Relaxed structures from a DFT study of these cases:
- a 2-atom Nb cluster on bare α-Al2O3(0001)
- a single Nb adatom on bare α-Al2O3(0001)
- a 3-atom Nb cluster on bare α-Al2O3(0001)
- a 4-atom Nb cluster on bare α-Al2O3(0001)
- a 5-atom Nb cluster on bare α-Al2O3(0001)
- a 6-atom Nb cluster on bare α-Al2O3(0001)

They can include metastable forms and reference structures, such as a clean host or a free molecule. Learned potentials proposed many of the starting structures, and made any amorphous part.

A slab (Al56Nb6O84), relaxed in rev-vdW-DF2 with the first 35 atoms held:
146
Lattice="12.5758 0 0 -6.2879 10.891 0 0 0 25.3" pbc="T T F"
Al 0.001 0 2
Al 8.085 1.556 2
Al 3.594 3.112 2
Al -0.897 4.668 2
Al 7.187 6.224 2
Al 2.696 7.78 2
Al -1.796 9.336 2
O 11.002 0.59 2.137
O 1.299 1.069 2.137
O 3.871 1.453 2.137
O 6.511 2.146 2.137
O 9.383 2.625 2.137
O -0.621 3.009 2.137
O 2.019 3.702 2.137
O 4.892 4.181 2.137
O 7.464 4.565 2.137
O -2.472 5.258 2.137
O 0.401 5.737 2.137
O 2.972 6.121 2.137
O 5.612 6.814 2.137
O -4.091 7.293 2.137
O -1.519 7.677 2.137
O 1.121 8.369 2.137
O 3.994 8.848 2.137
O 6.565 9.233 2.137
O -3.37 9.925 2.137
O -0.498 10.404 2.137
O 2.074 10.789 2.137
Al 5.39 1.038 3.002
Al 0.899 2.593 3.002
Al 8.984 4.149 3.002
Al 4.492 5.705 3.002
Al 0.001 7.261 3.002
Al -4.49 8.817 3.002
Al 3.594 10.373 3.002
Al 2.691 0.518 3.305
Al 10.781 2.072 3.308
Al 6.288 3.624 3.303
Al 1.793 5.186 3.307
Al -2.688 6.746 3.291
Al 5.391 8.306 3.3
Al 0.901 9.855 3.302
O 4.276 0.084 4.295
O 6.79 0.569 4.297
O 9.596 0.932 4.301
O -0.224 1.617 4.316
O 2.288 2.103 4.301
O 5.093 2.521 4.33
O 7.868 3.173 4.305
O 10.383 3.665 4.296
O 0.618 4.038 4.298
O 3.388 4.724 4.32
O 5.886 5.225 4.301
O 8.705 5.597 4.28
O -1.11 6.285 4.287
O 1.419 6.779 4.308
O 4.205 7.157 4.308
O 6.958 7.839 4.292
O -3.094 8.346 4.284
O -0.273 8.722 4.282
O 2.485 9.405 4.295
O 4.996 9.893 4.301
O -4.784 10.265 4.301
Al 7.203 6.216 5.133
Al 8.088 1.546 5.206
Al 3.544 3.09 5.213
Al -0.889 4.663 5.172
Al 2.7 7.804 5.218
Al -1.788 9.354 5.171
Al 6.283 10.885 5.22
Al 5.389 1.053 5.631
Al 8.978 4.114 5.634
Al 4.487 5.72 5.571
Al 0.035 7.265 5.631
Al -4.492 8.854 5.637
Al 3.597 10.372 5.622
Al 0.883 2.575 5.67
O 8.302 7.178 6.444
O -1.511 7.918 6.413
O 8.378 0.098 6.532
O 11.17 0.464 6.541
O 1.113 0.934 6.513
O 3.883 1.699 6.533
O 6.688 2.048 6.512
O 9.223 2.51 6.518
O -0.643 3.231 6.529
O 2.197 3.599 6.509
O 7.463 4.784 6.488
O -2.311 5.142 6.482
O 0.202 5.62 6.491
O 3.006 6.301 6.55
O 5.777 6.705 6.54
O 1.331 8.26 6.492
O 3.819 8.759 6.525
O 6.564 9.417 6.529
O -3.174 9.83 6.499
O -0.668 10.321 6.504
O 4.735 4.238 6.694
Al -2.656 6.785 7.247
Al 10.805 2.066 7.521
Al 1.755 5.187 7.533
Al 5.395 8.312 7.548
Al 0.894 9.823 7.536
Al 2.669 0.49 7.568
Al 6.333 3.612 7.559
Al 7.216 6.232 7.672
Al 8.104 1.552 7.804
Al -0.926 4.69 7.77
Al 2.675 7.763 7.845
Al -1.768 9.339 7.772
Al -6.247 10.881 7.845
Al 3.523 3.082 7.872
Al 4.499 5.628 8.38
O -1.338 6.304 8.535
O 7.702 3.074 8.64
O 4.245 7.316 8.643
O -2.962 8.204 8.576
O -0.27 8.862 8.623
O 6.974 0.442 8.685
O 9.625 1.16 8.721
O -0.391 1.54 8.675
O 2.397 1.977 8.687
O 5.103 2.704 8.706
O 0.578 4.258 8.712
O 3.138 4.629 8.726
O 8.685 5.753 8.686
O 1.51 6.672 8.663
O 2.304 9.298 8.71
O 5.196 9.761 8.724
O -4.753 10.401 8.714
O -2.188 10.841 8.693
O -2.035 3.619 8.792
O 6.152 5.181 8.766
O 6.892 7.679 8.754
Al 3.611 10.372 8.819
Al 5.396 1.035 8.878
Al 0.879 2.539 9.347
Al 8.877 4.068 9.405
Al 0.03 7.296 9.38
Al -4.462 8.834 9.411
Nb -2.615 6.831 10.186
Nb 7.531 6.295 10.512
Nb -1.556 3.592 10.948
Nb 0.629 4.673 10.943
Nb -0.863 6.145 11.883
Nb 9.127 4.855 11.98

A slab (Al56Nb6O84, net moment 2 μB), relaxed in PBEsol with the first 35 atoms held:
146
Lattice="12.5758 0 0 -6.2879 10.891 0 0 0 25.3" pbc="T T F"
Al 0.001 0 2
Al 8.085 1.556 2
Al 3.594 3.112 2
Al -0.897 4.668 2
Al 7.187 6.224 2
Al 2.696 7.78 2
Al -1.796 9.336 2
O 11.002 0.59 2.137
O 1.299 1.069 2.137
O 3.871 1.453 2.137
O 6.511 2.146 2.137
O 9.383 2.625 2.137
O -0.621 3.009 2.137
O 2.019 3.702 2.137
O 4.892 4.181 2.137
O 7.464 4.565 2.137
O -2.472 5.258 2.137
O 0.401 5.737 2.137
O 2.972 6.121 2.137
O 5.612 6.814 2.137
O -4.091 7.293 2.137
O -1.519 7.677 2.137
O 1.121 8.369 2.137
O 3.994 8.848 2.137
O 6.565 9.233 2.137
O -3.37 9.925 2.137
O -0.498 10.404 2.137
O 2.074 10.789 2.137
Al 5.39 1.038 3.002
Al 0.899 2.593 3.002
Al 8.984 4.149 3.002
Al 4.492 5.705 3.002
Al 0.001 7.261 3.002
Al -4.49 8.817 3.002
Al 3.594 10.373 3.002
Al 2.696 0.52 3.297
Al 10.781 2.074 3.293
Al 6.29 3.63 3.295
Al 1.798 5.188 3.294
Al -2.695 6.742 3.293
Al 5.39 8.299 3.296
Al 0.898 9.852 3.295
O 4.269 0.059 4.3
O 6.792 0.556 4.293
O 9.598 0.929 4.29
O -0.217 1.617 4.296
O 2.299 2.11 4.295
O 5.101 2.491 4.294
O 7.865 3.177 4.29
O 10.38 3.668 4.277
O 0.617 4.039 4.28
O 3.381 4.734 4.289
O 5.888 5.228 4.287
O 8.696 5.607 4.291
O -1.113 6.294 4.277
O 1.406 6.781 4.289
O 4.207 7.163 4.295
O 6.968 7.841 4.297
O -3.096 8.343 4.292
O -0.282 8.715 4.291
O 2.486 9.403 4.285
O 5.002 9.895 4.299
O -4.774 10.267 4.295
Al -0.899 4.67 5.14
Al 0.01 0.003 5.198
Al 8.088 1.558 5.187
Al 3.589 3.115 5.189
Al 7.18 6.215 5.192
Al 2.692 7.788 5.19
Al -1.792 9.326 5.193
Al 5.389 1.035 5.596
Al 0.901 2.593 5.623
Al 8.976 4.149 5.621
Al 4.497 5.71 5.588
Al 0.007 7.264 5.625
Al -4.498 8.816 5.583
Al 3.596 10.369 5.586
O 8.395 0.094 6.519
O 11.172 0.48 6.514
O 1.1 0.97 6.503
O 3.88 1.657 6.5
O 6.683 2.03 6.49
O 9.205 2.516 6.467
O -0.629 3.222 6.479
O 2.203 3.603 6.482
O 4.705 4.109 6.521
O 7.464 4.794 6.479
O -2.28 5.151 6.455
O 0.22 5.614 6.455
O 2.994 6.324 6.499
O 5.779 6.698 6.508
O 8.307 7.212 6.511
O -1.531 7.888 6.469
O 1.319 8.262 6.47
O 3.815 8.77 6.512
O 6.589 9.436 6.517
O -0.691 10.309 6.497
O -3.23 9.78 6.555
Al 10.769 2.089 7.44
Al 1.793 5.2 7.445
Al -2.684 6.724 7.429
Al 2.69 0.526 7.515
Al 6.308 3.635 7.505
Al 5.391 8.297 7.519
Al 0.894 9.833 7.507
Al -0.896 4.678 7.69
Al 0 0.036 7.807
Al 8.093 1.579 7.784
Al 3.578 3.116 7.786
Al 7.217 6.201 7.8
Al 2.664 7.769 7.794
Al -1.772 9.299 7.805
O 6.98 0.446 8.647
O 2.477 1.999 8.643
O 5.111 2.707 8.648
O 7.695 3.101 8.606
O -2.044 3.592 8.633
O 0.629 4.23 8.632
O 8.768 5.777 8.645
O -1.265 6.217 8.59
O 1.524 6.643 8.616
O 6.798 7.739 8.648
Al -4.476 8.832 8.606
O -0.253 8.889 8.617
Al 3.581 10.375 8.642
Al 5.391 1.034 8.716
O 9.627 1.173 8.662
O -0.427 1.587 8.696
O 3.157 4.637 8.684
O 6.088 5.109 8.675
Al 4.495 5.698 8.674
O 4.204 7.368 8.652
O -2.893 8.171 8.719
O 2.279 9.289 8.672
O 5.176 9.794 8.657
O -4.775 10.506 8.681
O -2.199 10.837 8.655
Al 0.953 2.529 9.187
Al 8.896 4.133 9.283
Al 0.044 7.313 9.261
Nb -1.334 3.219 10.627
Nb -2.069 6.081 10.641
Nb 0.54 4.748 10.779
Nb 9.394 4.146 12.011
Nb -0.138 6.875 12.011
Nb -1.166 4.902 13.002

A slab (Al56Nb6O84, net moment 2 μB), relaxed in rev-vdW-DF2 with the first 35 atoms held:
146
Lattice="12.5758 0 0 -6.2879 10.891 0 0 0 25.3" pbc="T T F"
Al 0.001 0 2
Al 8.085 1.556 2
Al 3.594 3.112 2
Al -0.897 4.668 2
Al 7.187 6.224 2
Al 2.696 7.78 2
Al -1.796 9.336 2
O 11.002 0.59 2.137
O 1.299 1.069 2.137
O 3.871 1.453 2.137
O 6.511 2.146 2.137
O 9.383 2.625 2.137
O -0.621 3.009 2.137
O 2.019 3.702 2.137
O 4.892 4.181 2.137
O 7.464 4.565 2.137
O -2.472 5.258 2.137
O 0.401 5.737 2.137
O 2.972 6.121 2.137
O 5.612 6.814 2.137
O -4.091 7.293 2.137
O -1.519 7.677 2.137
O 1.121 8.369 2.137
O 3.994 8.848 2.137
O 6.565 9.233 2.137
O -3.37 9.925 2.137
O -0.498 10.404 2.137
O 2.074 10.789 2.137
Al 5.39 1.038 3.002
Al 0.899 2.593 3.002
Al 8.984 4.149 3.002
Al 4.492 5.705 3.002
Al 0.001 7.261 3.002
Al -4.49 8.817 3.002
Al 3.594 10.373 3.002
Al 2.696 0.52 3.305
Al 10.78 2.074 3.301
Al 6.289 3.63 3.303
Al 1.799 5.188 3.301
Al -2.695 6.743 3.301
Al 5.39 8.299 3.305
Al 0.898 9.853 3.303
O 4.269 0.06 4.307
O 6.792 0.556 4.3
O 9.597 0.93 4.3
O -0.218 1.618 4.306
O 2.299 2.112 4.305
O 5.103 2.492 4.301
O 7.866 3.176 4.3
O 10.383 3.667 4.288
O 0.616 4.041 4.291
O 3.38 4.732 4.299
O 5.89 5.227 4.298
O 8.696 5.607 4.301
O -1.114 6.292 4.288
O 1.406 6.78 4.298
O 4.207 7.162 4.303
O 6.968 7.843 4.306
O -3.094 8.343 4.302
O -0.284 8.714 4.3
O 2.484 9.402 4.296
O 5 9.895 4.307
O -4.774 10.269 4.306
Al 0.007 0.002 5.207
Al 8.086 1.556 5.197
Al 3.592 3.114 5.2
Al -0.898 4.669 5.153
Al 7.182 6.218 5.202
Al 2.694 7.786 5.199
Al -1.793 9.33 5.203
Al 5.389 1.035 5.616
Al 0.903 2.592 5.638
Al 8.975 4.147 5.634
Al 4.499 5.709 5.612
Al 0.006 7.266 5.638
Al -4.498 8.819 5.61
Al 3.594 10.369 5.611
O 8.384 0.098 6.533
O 11.174 0.484 6.528
O 1.104 0.969 6.523
O 3.877 1.658 6.514
O 6.685 2.033 6.505
O 9.209 2.516 6.49
O -0.626 3.22 6.501
O 2.201 3.606 6.506
O 4.707 4.099 6.536
O 7.463 4.79 6.499
O -2.282 5.149 6.478
O 0.22 5.617 6.478
O 2.99 6.324 6.515
O 5.787 6.704 6.523
O 8.309 7.206 6.525
O -1.533 7.885 6.493
O 1.317 8.263 6.49
O 3.816 8.761 6.526
O 6.579 9.439 6.531
O -0.687 10.306 6.511
O -3.219 9.79 6.565
Al -2.687 6.724 7.445
Al 2.694 0.525 7.527
Al 10.771 2.086 7.46
Al 6.306 3.632 7.518
Al 1.794 5.201 7.466
Al 5.391 8.297 7.528
Al 0.893 9.837 7.519
Al -0.896 4.677 7.715
Al -0.002 0.032 7.822
Al 8.09 1.575 7.802
Al 3.582 3.115 7.805
Al 7.214 6.205 7.814
Al 2.669 7.769 7.809
Al -1.776 9.304 7.821
O 7.694 3.099 8.631
O -1.264 6.218 8.621
O 1.53 6.646 8.644
O -0.255 8.893 8.64
O 6.977 0.449 8.681
O 9.623 1.169 8.698
O -0.422 1.583 8.721
O 2.477 1.999 8.665
O 5.11 2.701 8.682
O -2.045 3.593 8.668
O 0.626 4.23 8.67
O 3.163 4.635 8.722
O 6.085 5.114 8.703
O 8.763 5.779 8.671
O 4.205 7.365 8.685
O 6.799 7.739 8.684
O 2.284 9.289 8.7
O 5.174 9.795 8.692
O -4.777 10.502 8.711
O -2.195 10.839 8.689
Al 5.392 1.034 8.833
Al 4.495 5.699 8.808
O -2.893 8.178 8.762
Al -4.48 8.83 8.77
Al 3.582 10.375 8.787
Al 0.955 2.526 9.223
Al 8.892 4.134 9.307
Al 0.047 7.317 9.282
Nb -1.342 3.22 10.682
Nb -2.077 6.104 10.685
Nb 0.554 4.753 10.837
Nb 9.363 4.167 12.067
Nb -0.14 6.909 12.059
Nb -1.176 4.921 13.07
